Task: estimate the r2SCAN + Kubo-Greenwood on PBEsol geometries result for random substitution of iridium by niobium in cubic iridium in Fm-3m (N_defects/N_sites = 12.0/100, static ions, directional average) (remark: spin-orbit coupling, which is left out, would probably raise it).
Answer: residual resistivity ρ0 35.0 micro-ohm cm and residual resistivity per unit defect concentration 2.9 μΩ cm per % of sites

Q: What does RPBE + harmonic transition-state theory on rescaled r2SCAN geometries and vibrations give for P_i diffusion in cubic titanium mononitride in Fm-3m (resting state: P_N + kicked-out N) (remark: not checked against measurements; the small cell strains the interstitial, raising its energy; the small cell strains the saddle, raising its energy; a lower path may have been missed; most of the impurity would be trapped at vacancies, so a measured diffusivity would be lower)?
A: The log10 diffusivity (m²/s, T = 100 °C) is -29.1, the log10 diffusivity (m²/s, T = 400 °C) is -19.1, the log10 diffusivity (m²/s, T = 800 °C) is -14.5, the apparent activation energy of the diffusion coefficient at 400 °C is 1.66 eV and the log₁₀[D₀/(m² s⁻¹)] at 400 °C is -6.7.

Task: estimate the GGA-PBEsol result for diffusion of the substitutional Cl–V_Rh complex along the [1-10]-axis Σ3 (112) symmetric tilt grain boundary of RhAl (CsCl type) (remark: not checked against measurements; a path might leave an antisite behind).
Answer: migration activation energy Ea,m parallel to [11-1] 4.48 eV, lowest activation energy for migration along the boundary minus that in the bulk 0.55 eV and migration barrier in the easiest direction minus the bulk's, plus the segregation energy -1.04 eV

Task: estimate the LDA result for Bi/Ta co-substituted anatase TiO2 with 1 Bi and 1 Ta on the Ti sublattice per 16 f.u. (lowest-energy configuration found, zero stress) (remark: the same calculation in r2SCAN+rVV10 missed its lab check; the rutile cell can't hold a distortion that may lower it; these methods wrongly put other TiO2 phases below rutile).
Answer: total-energy difference (this phase minus rutile) -7.7 meV per formula unit